Computed values

r2SCAN gives monoclinic Cu2FeMg (Cm) a ρ of 6.29 g/cc, an energy above the lowest-energy combination of other phases of 48 meV atom⁻¹, an atomization energy per atom of 3.59 eV/atom and a total DOS at the Fermi energy of 0.44 per eV per atom.